DFT results

[r2SCAN with semicore states] amorphous InGaZnO4, O atom (bonded to 2 In and 1 Ga at 1.93 to 2.20 Å), defect-free, quenched sample 4 (remark: such values missed their lab check; a learned potential made the glass): C_Q(¹⁷O) = 4.40 MHz